Q: What does MACE-MPA-0 (machine-learned potential) give for Ca₄Pt₃Ag in R3̄m, no. 166?
A: The bulk modulus K is 62 GPa.

Task: estimate the PET-OMat-S (machine-learned potential) result for Ti3Pt5Ag4 in Cm.
Answer: bulk modulus K 111 GPa

Task: estimate the SevenNet-l3i5 (machine-learned potential) result for MgZn₃SeSTe₂ in C2, no. 5.
Answer: bulk modulus K 50 GPa

Q: What does PBEsol give for La₂AsSb in P6₃/mmc, no. 194?
A: The bulk modulus K is 63 GPa.

Task: estimate the PET-MAD-S 1.6+D3(BJ) (machine-learned potential) result for Cd₄HgSeTe₄ in Imm2, no. 44.
Answer: bulk modulus K 41 GPa

Task: estimate the PET-OMat-S (machine-learned potential) result for Ta₂Nb₂As₇P in P1, no. 1.
Answer: bulk modulus K 119 GPa

Task: estimate the MACE-MPA-0 (machine-learned potential) result for rosiaite-type PbSb₂O₆.
Answer: bulk modulus K 88 GPa

Q: What does r2SCAN give for YScFe₂CGe₂ in Cm, no. 8?
A: The bulk modulus K is 131 GPa.

Q: What does PET-OMat-S (machine-learned potential) give for Zr6TeSe5 in P-62m?
A: The bulk modulus K is 113 GPa.

Q: What does MEAM (force field) give for MnNi2 in I41/amd?
A: The bulk modulus K is 170 GPa.

Q: What does MACE-MPA-0 (machine-learned potential) give for YSiO in R-3m?
A: The bulk modulus K is 100 GPa.

Q: What does PBEsol give for Rh₆NiAl₅ in Cmmm, no. 65?
A: The bulk modulus K is 217 GPa.